DFT results

We ran PET-OMAD-S (machine-learned potential) on CaSnN2 (11-20) in R-3m, rhombohedral (13.2 Å slab) and found that its surface energy is 1.74 J m⁻².
When Mg6PSe5 in R3m, rhombohedral (far configuration) is calculated with DFT-LDA, the theoretical widest gap in the density of states around EF is 1.930 eV and the theoretical ε(lowest unoccupied) − ε(highest occupied) is 0.000 eV.
When BaLaSi2 (100) in Cmcm, orthorhombic (9.1 Å slab) is calculated with GGA-PBEsol, the surface energy is 1.01 J m⁻².
When Y2Ni2Te in P-6m2 is calculated with DFT-LDA, the DOS within ~0.2 eV of EF is 1.163 states/eV per atom.
We ran sX-LDA on Zn2SnGeAs4 in C2 and found that its theoretical bandgap energy is 0.70 eV.
We ran GGA-PBEsol on NiAuIn2 (10-10) in P-3m1, trigonal (7.2 Å slab) (remark: doubtful) and found that its DOS within ~0.2 eV of EF is 0.477 states/eV per atom.
We ran SOGGA on K on the Ba site (10-fold site) in BaIrO3 in C2/c, monoclinic (1/6 substitution) (remark: doubtful: it includes the strain energy of another functional's geometry) and found that its substitution energy E_sub is 2.95 eV.
When a neutral vacant C site (site 2 of 5) in V2Ti2MoC5 in R3m, rhombohedral (relative to the pure elements, supercell of 40 atoms) is calculated with r²SCAN, the E_form is 0.13 eV.